Calculated properties

LDA gives ordered GaTe0.5Se0.5 [R3m] (-3.6% biaxial strain in the (0001) plane) an atomic volume of 25 Å3/atom. PBE gives InGaAl8As10 [Cm] (+1% biaxial strain in the (100) plane) an atomic volume of 24 Å3/atom. GFN1-xTB (tight binding) gives Ga2AlAs3 [P3m1] (+2.4% biaxial strain in the (0001) plane, other dimensions held) (remark: without LO-TO splitting) a highest-frequency Γ mode without LO–TO splitting of 312 1/cm. PBE+D3(BJ) predicts that ordered BeI1.25Br0.75 [P1] (-1% biaxial strain in the (001) plane) has an E(ε) − E(0) of 0.423 meV/atom and a mean in-plane normal stress in the tension-positive convention of -0.182 GPa.